{"formula": "Ru₂Cu₃", "sg": "I4/mmm", "xc": "SevenNet-l3i5 (machine-learned potential)", "elastic constant C11 [GPa]": 242.0, "elastic constant C12 [GPa]": 177.8, "elastic constant C13 [GPa]": 165.1, "elastic constant C33 [GPa]": 213.3, "elastic constant C44 [GPa]": 60.69}
{"formula": "BiSe2S3F", "sg": "P1", "xc": "PET-MAD-S 1.6+D3(BJ) (machine-learned potential)", "lowest zone-centre optic mode frequency (negative when imaginary) [cm⁻¹]": 34.93}
{"formula": "F", "sg": "I4/m", "case": "at 1 GPa", "xc": "r²SCAN+D3(BJ)", "lowest zone-centre optic mode frequency (negative when imaginary) [cm⁻¹]": -83.11}
{"formula": "MnFeInGa", "sg": "Pmmm", "case": "-3% biaxial strain in the (010) plane", "xc": "LAK", "magnetization M [μB per atom]": 1.50}
{"formula": "8H-SiC", "case": "-1.5% uniaxial deformation along [11̄00]", "xc": "PBEsol", "strain energy [meV atom⁻¹]": 3.394, "uniaxial stress (tension positive) [GPa]": -7.026}
{"formula": "Rh₂Au₃", "sg": "I4/mmm", "xc": "PBEsol", "electronic DOS in a window of about ±0.2 eV centered on the Fermi energy [states/eV per atom]": 1.271, "spin polarization ratio near the Fermi energy [%]": -16.21, "Voigt–Reuss–Hill shear modulus [GPa]": 53.08, "Hill Young's modulus E_H [GPa]": 146.8, "elastic constant C11 [GPa]": 284.3, "elastic constant C12 [GPa]": 160.3}
{"formula": "InPOTeSe₂", "sg": "P1", "xc": "LDA", "relative permittivity ε_r (electronic contribution, averaged over directions)": 7.176, "isotropically averaged refractive index n(λ → ∞)": 2.679}
{"formula": "ScInAl2O6", "sg": "P-3m1", "xc": "PBEsol", "elastic constant C13 [GPa]": 143.4, "elastic constant C33 [GPa]": 314.0, "elastic constant C44 [GPa]": 124.2, "Poisson's ratio ν_H in the Hill approximation": 0.293, "v_L (polycrystal) [km/s]": 8.266, "isotropic aggregate V_S [km/s]": 4.475}
{"formula": "half-Heusler HfPtGe", "sg": "F4̄3m", "case": "+3.6% uniaxial deformation along [001]", "xc": "PET-OMAD-S (machine-learned potential)", "remark": "without LO-TO splitting", "highest optical phonon frequency at Γ [cm⁻¹]": 184}
{"formula": "HfZr₂", "sg": "P6/mmm", "xc": "PBEsol", "calculated band-gap energy [eV]": 0.00, "measured": "HfZr2 (phase not stated): band gap = 0 eV (a metal, no gap)"}
{"formula": "Zr₂Pt₂GaSb", "sg": "I4̄2d", "case": "at 1 GPa", "xc": "SCAN0", "calculated E_g (direct) [eV]": 2.265}
{"formula": "Ga₃P₂Sb", "sg": "Cm", "xc": "r²SCAN+SOC", "formation energy from the elements [eV atom⁻¹]": -0.35}
{"formula": "Hf₂SnS₃Se₃", "sg": "P3m1", "case": "(0001) biaxial strain, ε = -3%", "xc": "B3LYP+SOC", "calculated E_g (direct) [eV]": 1.903}
{"formula": "CdSi", "sg": "Cmcm", "xc": "r²SCAN", "volume [Å^3/atom]": 22.4}
{"formula": "Ga2NSb", "sg": "Pmc21", "case": "+1.2% uniaxial strain along [100]", "xc": "r²SCAN", "remark": "without LO-TO splitting", "highest optical phonon frequency at Γ [cm⁻¹]": 566}
{"formula": "ZrNbWPd", "sg": "Immm", "case": "-2% uniaxial strain along [010]", "xc": "r²SCAN", "remark": "without LO-TO splitting", "highest optical phonon frequency at Γ [cm⁻¹]": 251}